formula & system & theory & remark & Hf–O distance (attacked atom to leaving atom) [Å] & distance between the attacked Hf and the O of the molecule [Å] & O(molecule)–H(transferred) distance [Å] & distance d(O–H) between the leaving and transferred atoms [Å] \\
\hline
HfSiO$_{4}$ glass & reaction Hf-O + CH3OH → Hf-OCH3 + H-O of one molecule with one Hf-O bond, at one 2.19 Å bond picked as typical, with the attacked Hf bonded to 7 O, and the leaving O to 1 Si and 2 Hf at angles of 87° and 136° to the bond, in the product & r2SCAN+rVV10 & a learned potential made the glass; other bonds change too; the attacked bond doesn't fully break & 2.67 & 2.08 & 2.97 & 1.01 \\